DFT results

At the GFN1-xTB (tight binding) level, Ga6N5P (space group Cm) (+4.5% uniaxial strain along [010]) shows a volume of 14.9 Å³ per atom.